compound & space group & expt. & method & remark & energy of formation [eV/atom] \\
\hline
MgTe (magnesium telluride) & R-3m & MgTe (wurtzite (B4), P63mc): formation enthalpy = -1.08 eV/atom (298 K) & rVV10 & - & -0.79 \\
intermetallic Zr$_{2}$Co$_{2}$Al & Immm & - & PBEsol & - & -0.49 \\
intermetallic V$_{4}$Mo$_{3}$ & R-3m & - & HSE06 & doubtful: it includes the strain energy of another functional's geometry & -0.13 \\
Na$_{2}$ZnFeF$_{6}$ (sodium zinc iron fluoride) & Amm2 & - & PBEsol & - & -2.35 \\
intermetallic Co$_{8}$Al & I4/mmm & - & r²SCAN+rVV10 & doubtful: it includes the strain energy of another functional's geometry & -0.09 \\
intermetallic Pt$_{3}$Ir$_{2}$Co & Cmmm & - & PBEsol & - & 0.07 \\
BeZnTeSe & Pmc2$_{1}$ & - & PBEsol & - & -0.50 \\
Cr$_{4}$ZnC$_{2}$P & P-6m2 & - & r2SCAN & doubtful: it includes the strain energy of another functional's geometry & 0.01 \\
intermetallic V$_{4}$MoPt$_{5}$ & P4/mmm & - & vdW-DF-C09 & doubtful: it includes the strain energy of another functional's geometry & -0.52 \\
InGaSb2Se2Te4 & Pm & - & LDA & doubtful: it includes the strain energy of another functional's geometry & -0.19 \\
Mg$_{4}$Ag$_{2}$InGaS$_{8}$ & Amm2 & - & AM05 & - & -0.90 \\
LaLu$_{3}$O$_{6}$ (lanthanum lutetium oxide) & Cm & - & HSE06 & - & -3.56 \\
Y2AlGaO6 & P21/c & - & SCAN & doubtful: it includes the strain energy of another functional's geometry & -3.40 \\
Cs$_{2}$PdTeSe & Pmc2$_{1}$ & - & r²SCAN+D3(BJ) & - & -1.00 \\
intermetallic Cu$_{3}$Al$_{4}$ & R3m & - & HSE06 & doubtful: it includes the strain energy of another functional's geometry & -0.05 \\
Ba2NiP & R3m & - & HSE06 & doubtful: it includes the strain energy of another functional's geometry & -0.70 \\
In$_{2}$Ga$_{3}$N$_{3}$As$_{2}$ & Cm & - & PBEsol & - & -0.10 \\
Nb$_{2}$WSi$_{6}$ (niobium tungsten silicide) & C222 & - & r²SCAN+SOC & - & -0.43 \\
ScAlTa$_{2}$O$_{8}$ (scandium aluminum tantalum oxide) & Cmmm & - & r²SCAN+rVV10 & - & -3.34 \\
intermetallic Ti$_{4}$Au$_{4}$AlIn$_{3}$ & Imm2 & - & SG4 & - & -0.36 \\
Zr$_{4}$N (zirconium nitride) & Cmce & - & MS-B86bl & doubtful: it includes the strain energy of another functional's geometry & -0.73 \\
ordered Si$_{2}$Se$_{0.25}$S$_{0.75}$ & Cm & - & rev-vdW-DF2 & doubtful: it relaxed to a cell whose proportions differ from the given one's by over 8% & -0.25 \\
ZrPtSi (zirconium platinum silicide) & Pnma & - & PBEsol & - & -1.24 \\
GaAl$_{3}$BAs$_{5}$ & R3m & - & PET-OMAD-S+D3(BJ) (machine-learned potential) & - & -0.15 \\
CsRbLiDyBr$_{6}$ & Pmmm & - & PET-OMat-S (machine-learned potential) & - & -1.91 \\
NiCu2Al2 & Cm & - & PBEsol & - & -0.33 \\
intermetallic HfPd$_{5}$Cu$_{2}$ & I4/mmm & - & PBEsol & - & -0.51 \\
Ba2SrIn2AsP3 & Cm & - & HSE06 & - & -0.92 \\
W$_{3}$MoGe$_{2}$Si$_{6}$ & C2/m & - & SOGGA & doubtful: it includes the strain energy of another functional's geometry & -0.46 \\
MgCdS2 & Pna21 & - & PET-OMat-S (machine-learned potential) & - & -1.04 \\
Ba2Au4ZnGe3 & P-4m2 & - & PET-OMat-S (machine-learned potential) & - & -0.52 \\
Fe$_{5}$Al$_{3}$B$_{2}$ (iron aluminum boride) & P4/mbm & - & r2SCAN & doubtful & -0.14 \\